zinc-doped tetragonal ZrO₂ (space group P42/nmc) with Zn on 3.12% of its cation sites and compensating vacancies on 1.56% of its O sites, in-plane lattice fixed to the polar phase's (111) plane at +2% biaxial strain, most stable orientation of this phase, one Zr₃₁ZnO₆₃ special quasirandom structure
functional: r²SCAN+rVV10
remark: the tetragonal cell is distorted, and is tetragonal only on average
mean Bader net atomic charge on zinc: 1.35 e
mean Bader net atomic charge on zirconium: 2.69 e
mean Bader net atomic charge on oxygen: -1.35 e

reaction [SiO(H₂SiO₄)(OH)₂]²⁻ + H₄SiO₄ ⇌ [SiO(H₂SiO₄)(H₃SiO₄)(OH)]²⁻ + H₂O in aqueous solution, ligand, in any protonation state: silicate
functional: ωB97M-V/SMD//B3LYP-D4 with 12 explicit outer waters
remark: not checked against measurements, and ωB97M-V/SMD's mean absolute error on binding constants is 1.8 log units
decimal logarithm of the equilibrium constant K at 25 °C: 4.9
standard Gibbs free energy of reaction at 25 °C: -27.7 kJ mol⁻¹